DFT results

| Compound | System | Theory | Volume [Å³/atom] |
|---|---|---|---|
| B3 BeSe | +0.5% biaxial strain parallel to (001) | r2SCAN+rVV10 | 17.2 |